Simulation summary

Compound & Space group & Case & Method & Remark & Result & lab value \\
\hline
L12 Ag$_3$In & - & - & optB88-vdW & doubtful & electronic DOS in a window of about ±0.2 eV centered on the Fermi energy 0.318 states/eV per atom & - \\
SnSb$_2$Te$_4$ & - & 2D sheet, biaxial in-plane strain ε = -1.2% & hybrid DFT (HSE06) & - & theoretical direct gap E$_g$,dir 1.018 eV & - \\
Sr$_4$ZrSn$_3$O$_{12}$ & Pmmm, orthorhombic & under 2 GPa pressure & PET-OMAD-S (machine-learned potential) & - & cell volume per atom 13 A^3/atom & - \\
LaYO$_3$ & P3m1, trigonal & ε_[1-100] = -0.75%, uniaxial & PBE0 & doubtful: the k-points may have missed a band edge, or a crossing of bands & theoretical electronic band gap 6.3 eV & - \\
Be3ZnSe4 & R3m & - & DFT (LDA) & - & theoretical direct gap E$_g$,dir 2.656 eV & - \\
cubic perovskite CaMoO$_3$ & Pm-3m, cubic & under 12 GPa pressure & PW91 & - & electronic DOS in a window of about ±0.2 eV centered on the Fermi energy 0.339 states/eV per atom & - \\
ScInO$_3$ & R32, rhombohedral & under 2 GPa pressure & DFT-PBEsol & - & lattice parameter a 5.382 Å; c 14.37 Å; density ρ 5.743 g cm⁻³; mean nearest-neighbor separation 2.085 Å; shortest center-to-vertex distance in the Sc coordination polyhedron 2.060 Å; longest Sc bond length in the first coordination shell 2.175 Å & - \\
ordered TaWSe$_{3.5}$Te$_{0.5}$ & P1, triclinic & ε_[001] = +2.4%, uniaxial & DFT-PBE & doubtful & electronic DOS in a window of about ±0.4 eV centered on the Fermi energy 0.479 states/eV per atom & - \\
ordered W$_{0.5}$Mo$_{0.5}$SSe & Pm, monoclinic & -1.5% isotropic strain within the (001) plane & GFN1-xTB (tight binding) & doubtful: it relaxed to a cell whose proportions differ from the given one's by over 8% & hole effective mass (harmonic mean over directions) 0.965 m₀; strain-induced change in total energy 5.005 meV per atom; average in-plane normal stress (+ tensile, − compressive) -3.069 GPa & - \\
NbVO$_5$ & Cm, monoclinic & -3.6% isotropic strain within the (001) plane & PET-MAD-S 1.6 (machine-learned potential) & - & cell volume per atom 13 A^3/atom & - \\
Y$_3$CF$_5$ & P-62m, hexagonal & - & HSE06@PBE & - & theoretical direct gap E$_g$,dir 2.269 eV & - \\
TiMoN$_2$ & P-3m1, trigonal & +1.5% isotropic strain within the (0001) plane & DFT-PBE & - & lattice parameter a 2.907 Å; c 5.530 Å; density ρ 7.049 g cm⁻³; mean nearest-neighbor separation 2.159 Å; shortest center-to-vertex distance in the Ti coordination polyhedron 2.143 Å; longest Ti bond length in the first coordination shell 2.143 Å & - \\
beta-NiZn & Pm-3m & - & DFT (LDA) & - & electronic DOS in a window of about ±0.4 eV centered on the Fermi energy 0.495 states/eV per atom & - \\
rutile SnO$_2$ & P4$_2$/mnm, tetragonal & under 4 GPa pressure & WC & - & theoretical direct gap E$_g$,dir 0.498 eV & SnO2 (P42/mnm) at ambient pressure: band gap 3.5 eV (approximate) \\
Cs3La3Si2I4 & Cc & - & HSE06@PBE & - & theoretical direct gap E$_g$,dir 1.100 eV & - \\
AlSc$_2$Ga$_3$N$_6$ & P3m1, trigonal & ε_[0001] = +2%, uniaxial & HSEsol & - & theoretical electronic band gap 2.5 eV & - \\